We ran rev-vdW-DF2 on the (010) surface of Ta₃NbV [C2/m] (9.1 Å thick) and found that its work function is 5.01 eV. When a (001)-oriented slab of TiPtAu (about 8 Å thick, orientation given in the ordered crystal's axes, with copper in place of the outermost gold) is calculated with BEEF-vdW, the work function is 4.83 eV. When a (100)-oriented slab of Sc₆CN₂ (about 14 Å thick, orientation given in the ordered crystal's axes, with gallium in place of the outermost scandium) is calculated with TM, the work function is 4.27 eV. When the (010) surface of W₂Si [Fddd] (6.3 Å thick) is calculated with N12, the work function is 4.06 eV. We ran r2SCAN on the (100) surface of YPt₂Cu [I4/mmm] (4.1 Å thick) and found that its work function is 3.76 eV. We ran rMS-RPBEl on the (010) surface of MgNiIn [Pnma] (10.7 Å thick) and found that its work function is 3.84 eV. We ran SOGGA on the (010) surface of InAuNiSn [C2/m] (8.3 Å thick) and found that its work function is 4.32 eV. We ran WC on the (010) surface of PtNiCu₆ [C2/m] (9.1 Å thick) and found that its work function is 4.90 eV.